Simulation summary

formula & space group & method & result \\
\hline
hexagonal Cs$_6$P$_4$W & P6$_3$mc, No. 186 & r2SCAN+rVV10 & electron density of states mass 4.9 m_e; effective density of conduction states at 300 K 2.7e+20 per cm³; distance to the next conduction band 0.17 eV; hole mass 1.6 m_e; hole density of states mass 1.6 m_e; effective density of valence states at 300 K 5e+19 per cm³ \\
orthorhombic Co$_3$La$_2$Sn$_5$ & Ibam, No. 72 & r²SCAN & volume 22.0 Å³/atom \\
tetragonal Pd$_{14}$ScZr & P4/mmm, No. 123 & r²SCAN & plasma frequency 3.65 eV; rms Fermi velocity 3.01 ×10⁵ m/s; resistivity times mean free path 13.9 ×10⁻¹⁶ Ω m²; lowest plasma frequency 3.37 eV; highest plasma frequency 3.78 eV; resistivity times mean free path along best axis 13.4 ×10⁻¹⁶ Ω m² \\
orthorhombic CdLiNp$_2$O$_8$ & Cmm2, No. 35 & r2SCAN+U & electrons per atom (filled shells, Cd 4d) 9.9; band centre from the valence band top (filled shells, Cd 4d) -6.58 eV; electrons per atom (filled shells, Np 6d) 1.6; band centre from the valence band top (filled shells, Np 6d) -3.52 eV; electrons per atom (filled shells, Np 5f) 3.5; band centre from the valence band top (filled shells, Np 5f) -1.91 eV \\
TiTa3Nb4 & P4/mmm & r²SCAN & volume 18.0 Å³/atom \\
V3Cr3B4 & Amm2 & r²SCAN & nearest neighbours (B–B) 1.79 Å; nearest neighbours (Cr–B) 2.21 Å; nearest neighbours (V–B) 2.23 Å \\
CaBi2PdO6 & R3 & r²SCAN & shear modulus 21.8 GPa; Young's modulus 60.8 GPa; Poisson ratio 0.40; density 7.81 g/cm³; hydrostatic bulk modulus 93.2 GPa; universal anisotropy index 8.9 \\
orthorhombic Ba$_3$P$_4$Pd$_4$ & Pmmm, No. 47 & r²SCAN & electrons per atom (filled shells, Ba 5p) 6.0; band centre from the Fermi level (filled shells, Ba 5p) -13.21 eV; electrons per atom (filled shells, Pd 4d) 9.4; band centre from the Fermi level (filled shells, Pd 4d) -2.99 eV; electrons per atom (filled shells, P 3p) 4.0; band centre from the Fermi level (filled shells, P 3p) -3.23 eV \\